Calculated properties

Calculations on the aqueous cleavage of the Si-O bond of Si(NH2)3-OSiH3 (a cluster model of silicon oxynitride) by F⁻ with NH4⁺ (3 further explicit waters, etchant at 1 mol/L, its parts already together, associative path) with PBE0-D3(BJ)/SMD//B3LYP-D4 (remark: this method missed its lab check) yield a Gibbs energy of the third intermediate relative to the separated reactants (adduct, 25 °C) of -21.9 kJ/mol, a Gibbs energy of the fourth transition state relative to the separated reactants (Si-O breaks, 25 °C) of 36.4 kJ/mol and a Gibbs energy of the product complex relative to the separated reactants (25 °C) of -11.2 kJ/mol.
Calculations on the aqueous cleavage of the Si-Si bond of SiHF2-SiH3 (a cluster model of silicon) by HF2⁻ with NH4⁺ (3 further explicit waters, etchant at 1 mol/L, its parts already together, associative path) with ωB97M-V/C-PCM//B3LYP-D4 (remark: this method missed its lab check) yield a Gibbs energy of the third intermediate relative to the separated reactants (with the bond broken and a new group on the center, 25 °C) of 48.0 kJ/mol and a Gibbs energy of the product complex relative to the separated reactants (25 °C) of -139.8 kJ/mol.
Calculations on HF/H3O⁺ cleavage of the Si-O bond in Si(C6H5)(OH)2-OSiH3, a cluster model of a low-k film or silane monolayer, in aqueous solution (explicit solvation by 3 extra waters, 1 molar etchant in preassociated form, associative channel) with LC-ωPBE-D3(BJ)/SMD//B3LYP-D4 (remark: this method missed its lab check) yield a Gibbs energy of the third intermediate relative to the separated reactants (adduct, 25 °C) of 40.2 kJ/mol and a Gibbs energy of the product complex relative to the separated reactants (25 °C) of 8.4 kJ/mol.
Calculations on the aqueous scission of the silicon–oxygen bond in Si(OSiH3)2F-OSiH3 (a molecular model for SiO2) by HF in the presence of H3O⁺ (explicit solvation by 3 extra waters, 1 molar etchant in preassociated form, associative channel) with LC-ωPBE-D3(BJ)/SMD//B3LYP-D4 (remark: this method missed its lab check) yield a Gibbs energy of the third intermediate relative to the separated reactants (adduct, 25 °C) of 54.8 kJ/mol.